r2SCAN gives Yb5Pt3 [P63/mcm] a mean Bader basin volume (Yb) of 18.0 Å³ and a mean Bader basin volume (Pt) of 32.8 Å³. r2SCAN+U gives 21R hexagonal perovskite Ba7Ca2Mn5O20 a mean Bader basin volume (Ba) of 23.3 Å³, a mean Bader basin volume (Ca) of 11.1 Å³, a mean Bader basin volume (Mn) of 7.0 Å³ and a mean Bader basin volume (O) of 14.2 Å³. r2SCAN predicts that hexagonal plutonium(III) hydride [P63/mmc] has a mean Bader basin volume (Pu) of 19.1 Å³ and a mean Bader basin volume (H) of 7.3 Å³. r2SCAN predicts that Ag14Sn2Se9 [P-1] has a mean Bader basin volume (Ag) of 20.3 Å³, a mean Bader basin volume (Sn) of 25.7 Å³ and a mean Bader basin volume (Se) of 27.7 Å³. r2SCAN gives KCuP2S5 [P21/c] a mean Bader basin volume (K) of 22.2 Å³, a mean Bader basin volume (Cu) of 14.1 Å³, a mean Bader basin volume (P) of 11.2 Å³ and a mean Bader basin volume (S) of 30.0 Å³. r2SCAN predicts that BaSi (barium monosilicide) [Cmcm] has a mean Bader basin volume (Ba) of 30.8 Å³ and a mean Bader basin volume (Si) of 32.5 Å³. r2SCAN gives Ca4ZnGa2 [R-3m] a mean Bader basin volume (Ca) of 16.9 Å³, a mean Bader basin volume (Zn) of 29.8 Å³ and a mean Bader basin volume (Ga) of 48.4 Å³. r2SCAN+rVV10 gives Cs2KCu3P2 [R-3m] a mean Bader basin volume (Cs) of 35.1 Å³, a mean Bader basin volume (K) of 24.2 Å³, a mean Bader basin volume (Cu) of 20.2 Å³ and a mean Bader basin volume (P) of 30.8 Å³. r2SCAN gives Y10Si3Sb3 [P-62m] a mean Bader basin volume (Y) of 19.2 Å³, a mean Bader basin volume (Si) of 35.7 Å³ and a mean Bader basin volume (Sb) of 38.7 Å³. r2SCAN predicts that Sc2MgAl [P4/mmm] has a mean Bader basin volume (Sc) of 14.8 Å³, a mean Bader basin volume (Mg) of 19.2 Å³ and a mean Bader basin volume (Al) of 33.1 Å³. r2SCAN+rVV10 predicts that C8H13CuN5O7 [P-1] has a mean Bader basin volume (Cu) of 10.9 Å³, a mean Bader basin volume (C) of 7.1 Å³, a mean Bader basin volume (O) of 16.5 Å³, a mean Bader basin volume (N) of 14.1 Å³ and a mean Bader basin volume (H) of 3.5 Å³. r2SCAN+U gives Sr2MnCmO6 [P21/c] a mean Bader basin volume (Sr) of 16.3 Å³, a mean Bader basin volume (Mn) of 6.8 Å³, a mean Bader basin volume (Cm) of 14.7 Å³ and a mean Bader basin volume (O) of 13.2 Å³. r2SCAN gives NaLiGa2Si4O12 [C2] a mean Bader basin volume (Na) of 7.5 Å³, a mean Bader basin volume (Li) of 3.6 Å³, a mean Bader basin volume (Ga) of 6.9 Å³, a mean Bader basin volume (Si) of 2.7 Å³ and a mean Bader basin volume (O) of 14.2 Å³. r2SCAN gives WNi3Pt4 [I4/mmm] a mean Bader basin volume (W) of 12.4 Å³, a mean Bader basin volume (Ni) of 10.4 Å³ and a mean Bader basin volume (Pt) of 16.4 Å³. r2SCAN gives Ba2B10O17 [P-1] a mean Bader basin volume (Ba) of 24.5 Å³, a mean Bader basin volume (B) of 1.4 Å³ and a mean Bader basin volume (O) of 14.7 Å³. r2SCAN+rVV10 gives C17H16O2 [P-1] a mean Bader basin volume (C) of 9.9 Å³, a mean Bader basin volume (H) of 6.6 Å³ and a mean Bader basin volume (O) of 16.3 Å³. r2SCAN gives La2Au3Al5 [Ibam] a mean Bader basin volume (La) of 22.6 Å³, a mean Bader basin volume (Au) of 33.1 Å³ and a mean Bader basin volume (Al) of 12.6 Å³. r2SCAN+rVV10 predicts that La4SnPSe2 [P2/m] has a mean Bader basin volume (La) of 23.8 Å³, a mean Bader basin volume (Sn) of 41.1 Å³, a mean Bader basin volume (P) of 34.3 Å³ and a mean Bader basin volume (Se) of 34.8 Å³. r2SCAN gives Y3Pd4Zn2 [C2/m] a mean Bader basin volume (Y) of 15.7 Å³, a mean Bader basin volume (Pd) of 24.6 Å³ and a mean Bader basin volume (Zn) of 16.7 Å³. r2SCAN predicts that Y5RuIn4 [P4/mmm] has a mean Bader basin volume (Y) of 17.6 Å³, a mean Bader basin volume (Ru) of 28.3 Å³ and a mean Bader basin volume (In) of 33.6 Å³. r2SCAN predicts that Ca2Mg3In2 [C2/m] has a mean Bader basin volume (Ca) of 16.9 Å³, a mean Bader basin volume (Mg) of 16.6 Å³ and a mean Bader basin volume (In) of 54.9 Å³. r2SCAN+rVV10 predicts that Rb2PdSe2 [Immm] has a mean Bader basin volume (Rb) of 27.4 Å³, a mean Bader basin volume (Pd) of 22.8 Å³ and a mean Bader basin volume (Se) of 33.3 Å³. r2SCAN+rVV10 predicts that Sr3MgO [Pm-3m] has a mean Bader basin volume (Sr) of 23.6 Å³, a mean Bader basin volume (Mg) of 57.8 Å³ and a mean Bader basin volume (O) of 18.6 Å³. r2SCAN+rVV10 gives InTi4Te8 [R-3m] a mean Bader basin volume (In) of 23.9 Å³, a mean Bader basin volume (Ti) of 11.2 Å³ and a mean Bader basin volume (Te) of 39.5 Å³.